According to HSE06 on r2SCAN geometries, an In atom (neighbours O at 2.02, 2.09, 2.11, 2.17 and 2.22 Å; nearest metal Zn at 3.04 Å; 4.54 Å from the defect) at interstitial H (charge 0; as H on metal; nearest metals Zn at 1.7 Å, Zn at 1.9 Å, In at 2.7 Å, Ga at 2.9 Å and Ga at 3.1 Å) in melt-quenched amorphous InGaZnO4 (quench rate 270 K/ps) (remark: a learned potential made the glass; the structure isn't a minimum in HSE06; this method's Ga and In couplings were 30 to 70% too small in two measured radicals; the isotropic part lacks core polarization; this form is never the stable one in HSE06) has an isotropic part of the ¹¹⁵In hyperfine tensor of -30.0 MHz, a principal value of A(¹¹⁵In) with the smallest magnitude of -28.0 MHz, an A_mid(¹¹⁵In) (hyperfine principal value of intermediate magnitude) of -30.7 MHz and an A_max(¹¹⁵In) (hyperfine principal value of largest magnitude) of -31.4 MHz.